DFT results

Task: estimate the scalar-relativistic r²SCAN result for the isolated neutral Lu–Ir diatomic system (lowest electronic state found, positive if the Ir end is positive).
Answer: electric dipole moment at an internuclear distance of 0.45 Å 0.36 D, electric dipole moment at an internuclear distance of 0.5 Å -1.46 D, electric dipole moment at an internuclear distance of 0.6 Å -0.67 D, electric dipole moment at an internuclear distance of 0.7 Å -4.94 D, electric dipole moment at an internuclear distance of 0.8 Å -4.10 D and electric dipole moment at an internuclear distance of 0.9 Å -3.49 D